DFT results

We ran r2SCAN+rVV10 on Tl3CrSe3 in P21/m and found that its particle elongation (Gibbs–Wulff construction) is 1.54, its flatness of the equilibrium crystal shape is 1.11, its Wulff area fraction of the main facet family is 35 %, its area-averaged γ of the equilibrium crystal shape (ECS) is 0.33 J/m², its energy of formation for a particle 5 nanometres in size is -0.500 eV atom⁻¹ and its equilibrium morphology sphericity is 0.87.

We ran r2SCAN+rVV10 on Ba5YO6 in C2/m and found that its particle elongation (Gibbs–Wulff construction) is 1.03, its flatness of the equilibrium crystal shape is 1.09, its Wulff area fraction of the main facet family is 58 %, its area-averaged γ of the equilibrium crystal shape (ECS) is 0.56 J/m², its energy of formation for a particle 5 nanometres in size is -2.839 eV atom⁻¹ and its equilibrium morphology sphericity is 0.86.

We ran r²SCAN on CsTa14Nb4W16S4 in P4/mmm and found that its particle elongation (Gibbs–Wulff construction) is 1, its flatness of the equilibrium crystal shape is 8.73, its Wulff area fraction of the main facet family is 82 %, its area-averaged γ of the equilibrium crystal shape (ECS) is 0.64 J/m² and its equilibrium morphology sphericity is 0.47.

We ran r2SCAN+rVV10 on Ca₆MgRh₂ in Immm and found that its particle elongation (Gibbs–Wulff construction) is 1.18, its flatness of the equilibrium crystal shape is 1.01, its Wulff area fraction of the main facet family is 23 %, its area-averaged γ of the equilibrium crystal shape (ECS) is 0.72 J/m², its energy of formation for a particle 5 nanometres in size is -0.077 eV atom⁻¹ and its equilibrium morphology sphericity is 0.96.

We ran r2SCAN+rVV10 on Sr20Ag33 in C2/m and found that its particle elongation (Gibbs–Wulff construction) is 1.23, its flatness of the equilibrium crystal shape is 1.48, its Wulff area fraction of the main facet family is 38 %, its area-averaged γ of the equilibrium crystal shape (ECS) is 0.62 J/m² and its energy of formation for a particle 5 nanometres in size is -0.080 eV atom⁻¹.

We ran r2SCAN+rVV10 on K₂SiTeO₆ in R3 and found that its particle elongation (Gibbs–Wulff construction) is 1 and its energy of formation for a particle 5 nanometres in size is -1.930 eV atom⁻¹.

We ran r2SCAN+rVV10 on Cs₂RbPd₃In₅ in P3̄m1 and found that its particle elongation (Gibbs–Wulff construction) is 1, its flatness of the equilibrium crystal shape is 6.24, its Wulff area fraction of the main facet family is 77 %, its area-averaged γ of the equilibrium crystal shape (ECS) is 0.17 J/m² and its energy of formation for a particle 5 nanometres in size is -0.272 eV atom⁻¹.

When Zr₄Si₄As₂SeS in P4/nmm is calculated with r²SCAN, the particle elongation (Gibbs–Wulff construction) is 1, the flatness of the equilibrium crystal shape is 8.87, the Wulff area fraction of the main facet family is 82 %, the area-averaged γ of the equilibrium crystal shape (ECS) is 0.38 J/m² and the equilibrium morphology sphericity is 0.47.

When SrV₂O₆ in Pnma is calculated with r²SCAN, the particle elongation (Gibbs–Wulff construction) is 1.09, the flatness of the equilibrium crystal shape is 1.01, the Wulff area fraction of the main facet family is 28 %, the area-averaged γ of the equilibrium crystal shape (ECS) is 0.60 J/m², the energy of formation for a particle 5 nanometres in size is -2.759 eV atom⁻¹ and the equilibrium morphology sphericity is 0.91.

When HfZr₄N₄ in I4/m is calculated with r²SCAN, the particle elongation (Gibbs–Wulff construction) is 1, the flatness of the equilibrium crystal shape is 1.09, the Wulff area fraction of the main facet family is 61 %, the area-averaged γ of the equilibrium crystal shape (ECS) is 1.68 J/m², the energy of formation for a particle 5 nanometres in size is -1.540 eV atom⁻¹ and the equilibrium morphology sphericity is 0.83.

When NaY3Sc4Si3Te in P4/nmm is calculated with r²SCAN, the particle elongation (Gibbs–Wulff construction) is 1, the flatness of the equilibrium crystal shape is 4.13, the Wulff area fraction of the main facet family is 69 %, the area-averaged γ of the equilibrium crystal shape (ECS) is 0.48 J/m², the energy of formation for a particle 5 nanometres in size is -0.596 eV atom⁻¹ and the equilibrium morphology sphericity is 0.66.

When HgCd₃Te₄ in I4̄2m is calculated with r2SCAN+rVV10, the particle elongation (Gibbs–Wulff construction) is 1, the flatness of the equilibrium crystal shape is 1, the Wulff area fraction of the main facet family is 66 %, the area-averaged γ of the equilibrium crystal shape (ECS) is 0.34 J/m², the energy of formation for a particle 5 nanometres in size is -0.326 eV atom⁻¹ and the equilibrium morphology sphericity is 0.91.